DFT results

Crystal  Symmetry  Case  Functional  Result
hexagonal Au<sub>2</sub>NbS<sub>4</sub>V  P-6m2  Mössbauer signal from 197Au nuclei  DFT-r2SCAN  quadrupole splitting (Au) -4.29 mm/s; field gradient Vzz (Au) -40.4 ×10²¹ V/m²; field gradient's asymmetry (Au) 0.01
tetragonal AuGe<sub>3</sub>Ni<sub>4</sub>Y<sub>2</sub>  P-4m2  Mössbauer signal from 197Au nuclei  DFT-r2SCAN  quadrupole splitting (Au) 0.03 mm/s; field gradient Vzz (Au) 0.29 ×10²¹ V/m²; field gradient's asymmetry (Au) 0.00
orthorhombic B<sub>2</sub>IrMo<sub>2</sub>  Immm  Mössbauer signal from 193Ir nuclei  DFT-r2SCAN  quadrupole splitting (Ir) -0.75 mm/s; field gradient Vzz (Ir) -4.74 ×10²¹ V/m²; field gradient's asymmetry (Ir) 0.37
orthorhombic Au<sub>2</sub>Ga<sub>3</sub>Sr<sub>3</sub>  Cmcm  Mössbauer signal from 197Au nuclei  DFT-r2SCAN  quadrupole splitting (Au) 3.72 mm/s; field gradient Vzz (Au) 35.0 ×10²¹ V/m²; field gradient's asymmetry (Au) 0.08
orthorhombic AlAuLa<sub>2</sub>Te<sub>5</sub>  Cmc2<sub>1</sub>  Mössbauer signal from 197Au nuclei  r²SCAN+rVV10  quadrupole splitting (Au) 2.41 mm/s; field gradient Vzz (Au) 22.6 ×10²¹ V/m²; field gradient's asymmetry (Au) 0.20
hexagonal AuGeMn<sub>4</sub>N<sub>2</sub>  P-6m2  Mössbauer signal from 197Au nuclei  DFT-r2SCAN  quadrupole splitting (Au) -0.84 mm/s; field gradient Vzz (Au) -7.36 ×10²¹ V/m²; field gradient's asymmetry (Au) 0.71
trigonal AuCuGa<sub>2</sub>Hf<sub>2</sub>  P3m1  Mössbauer signal from 197Au nuclei  DFT-r2SCAN  quadrupole splitting (Au) 0.19 mm/s; field gradient Vzz (Au) 1.83 ×10²¹ V/m²; field gradient's asymmetry (Au) 0.00
IrPtAg  P4/nmm  193Ir Mössbauer spectrum  DFT-r2SCAN  quadrupole splitting (Ir) -0.70 mm/s; field gradient Vzz (Ir) -4.54 ×10²¹ V/m²; field gradient's asymmetry (Ir) 0.00
orthorhombic InIr<sub>2</sub>La<sub>2</sub>  Immm  Mössbauer signal from 193Ir nuclei  DFT-r2SCAN  quadrupole splitting (Ir) 4.55 mm/s; field gradient Vzz (Ir) 26.8 ×10²¹ V/m²; field gradient's asymmetry (Ir) 0.80
tetragonal GeIrLaN  P4/nmm  Mössbauer signal from 193Ir nuclei  DFT-r2SCAN  quadrupole splitting (Ir) 1.83 mm/s; field gradient Vzz (Ir) 11.9 ×10²¹ V/m²; field gradient's asymmetry (Ir) 0.00
CaAu2Al5  Immm  197Au Mössbauer spectrum  DFT-r2SCAN  quadrupole splitting (Au) -0.66 mm/s; field gradient Vzz (Au) -5.80 ×10²¹ V/m²; field gradient's asymmetry (Au) 0.69
LaNiIrGe2  I-4m2  193Ir Mössbauer spectrum  DFT-r2SCAN  quadrupole splitting (Ir) -2.11 mm/s; field gradient Vzz (Ir) -13.7 ×10²¹ V/m²; field gradient's asymmetry (Ir) 0.00
orthorhombic AuBaSrZn  Amm2  Mössbauer signal from 197Au nuclei  DFT-r2SCAN  quadrupole splitting (Au) -1.77 mm/s; field gradient Vzz (Au) -16.4 ×10²¹ V/m²; field gradient's asymmetry (Au) 0.30
La2IrSi  Amm2  193Ir Mössbauer spectrum  DFT-r2SCAN  quadrupole splitting (Ir) -4.67 mm/s; field gradient Vzz (Ir) -30.0 ×10²¹ V/m²; field gradient's asymmetry (Ir) 0.22
orthorhombic AuIn<sub>4</sub>Sr  Cmcm  Mössbauer signal from 197Au nuclei  DFT-r2SCAN  quadrupole splitting (Au) 0.30 mm/s; field gradient Vzz (Au) 2.68 ×10²¹ V/m²; field gradient's asymmetry (Au) 0.49
CsAuCmTe3  Cmcm  197Au Mössbauer spectrum  r²SCAN+rVV10  quadrupole splitting (Au) -0.98 mm/s; field gradient Vzz (Au) -8.78 ×10²¹ V/m²; field gradient's asymmetry (Au) 0.59
trigonal AgCs<sub>2</sub>H<sub>6</sub>Ir  P-3m1  Mössbauer signal from 193Ir nuclei  DFT-r2SCAN  quadrupole splitting (Ir) 1.36 mm/s; field gradient Vzz (Ir) 8.79 ×10²¹ V/m²; field gradient's asymmetry (Ir) 0.00
Rb2CuAuS2  C2/m  197Au Mössbauer spectrum  r²SCAN+rVV10  quadrupole splitting (Au) -5.39 mm/s; field gradient Vzz (Au) -50.0 ×10²¹ V/m²; field gradient's asymmetry (Au) 0.32
tetragonal Au<sub>2</sub>Bi<sub>2</sub>Sr  I4/mmm  Mössbauer signal from 197Au nuclei  r²SCAN+rVV10  quadrupole splitting (Au) -2.67 mm/s; field gradient Vzz (Au) -25.1 ×10²¹ V/m²; field gradient's asymmetry (Au) 0.00
Ni2IrGa  P4/mmm  193Ir Mössbauer spectrum  DFT-r2SCAN  quadrupole splitting (Ir) -2.85 mm/s; field gradient Vzz (Ir) -18.5 ×10²¹ V/m²; field gradient's asymmetry (Ir) 0.00
monoclinic AuBa<sub>2</sub>P<sub>2</sub>  C2/m  Mössbauer signal from 197Au nuclei  r²SCAN+rVV10  quadrupole splitting (Au) 5.55 mm/s; field gradient Vzz (Au) 51.9 ×10²¹ V/m²; field gradient's asymmetry (Au) 0.20
rhombohedral Cr<sub>2</sub>IrN  R3m  Mössbauer signal from 193Ir nuclei  DFT-r2SCAN  quadrupole splitting (Ir) -0.97 mm/s; field gradient Vzz (Ir) -6.18 ×10²¹ V/m²; field gradient's asymmetry (Ir) 0.33
rhombohedral AuSc<sub>3</sub>Zn<sub>8</sub>  R3m  Mössbauer signal from 197Au nuclei  DFT-r2SCAN  quadrupole splitting (Au) -0.04 mm/s; field gradient Vzz (Au) -0.41 ×10²¹ V/m²; field gradient's asymmetry (Au) 0.00
hexagonal Ga<sub>3</sub>IrRh<sub>2</sub>Zr<sub>3</sub>  P-62m  Mössbauer signal from 193Ir nuclei  DFT-r2SCAN  quadrupole splitting (Ir) 4.47 mm/s; field gradient Vzz (Ir) 29.0 ×10²¹ V/m²; field gradient's asymmetry (Ir) 0.00
Pd2Au2In3  Cmmm  197Au Mössbauer spectrum  DFT-r2SCAN  quadrupole splitting (Au) 1.24 mm/s; field gradient Vzz (Au) 10.5 ×10²¹ V/m²; field gradient's asymmetry (Au) 0.86
tetragonal As<sub>2</sub>IrLaNi  P4/nmm  Mössbauer signal from 193Ir nuclei  DFT-r2SCAN  quadrupole splitting (Ir) -1.19 mm/s; field gradient Vzz (Ir) -7.71 ×10²¹ V/m²; field gradient's asymmetry (Ir) 0.00
orthorhombic AuBaLaS<sub>3</sub>  Cmcm  Mössbauer signal from 197Au nuclei  r²SCAN+rVV10  quadrupole splitting (Au) -1.45 mm/s; field gradient Vzz (Au) -12.6 ×10²¹ V/m²; field gradient's asymmetry (Au) 0.72
YIrF7  P21/c  193Ir Mössbauer spectrum  DFT-r2SCAN  quadrupole splitting (Ir) -6.49 mm/s; field gradient Vzz (Ir) -42.0 ×10²¹ V/m²; field gradient's asymmetry (Ir) 0.07
monoclinic IrLa<sub>8</sub>Ni<sub>2</sub>  C2/m  Mössbauer signal from 193Ir nuclei  DFT-r2SCAN  quadrupole splitting (Ir) -3.56 mm/s; field gradient Vzz (Ir) -22.8 ×10²¹ V/m²; field gradient's asymmetry (Ir) 0.28
orthorhombic IrMg<sub>6</sub>Rh<sub>5</sub>  Immm  Mössbauer signal from 193Ir nuclei  DFT-r2SCAN  quadrupole splitting (Ir) -0.14 mm/s; field gradient Vzz (Ir) -0.88 ×10²¹ V/m²; field gradient's asymmetry (Ir) 0.38
orthorhombic B<sub>5</sub>Ir<sub>2</sub>RhW<sub>2</sub>  Imm2  Mössbauer signal from 193Ir nuclei  DFT-r2SCAN  quadrupole splitting (Ir) 2.04 mm/s; field gradient Vzz (Ir) 12.8 ×10²¹ V/m²; field gradient's asymmetry (Ir) 0.46
CuAuSe2S2  P21/m  197Au Mössbauer spectrum  DFT-r2SCAN  quadrupole splitting (Au) 2.67 mm/s; field gradient Vzz (Au) 25.0 ×10²¹ V/m²; field gradient's asymmetry (Au) 0.24